Simulation summary

H interstitial in the interfacial region of Al2O3 on In-terminated (001) InAs, 1.0 Å into the InAs from interface 2, the lower cation-terminated (001) face of InAs against Al2O3, bonded to 1 O at charge +1, bonded to 1 In at charge -1 by TASK (remark: one site in one model; shallow levels aren't counted) → q (E_VBM ≤ EF ≤ E_CBM, InAs) 1 e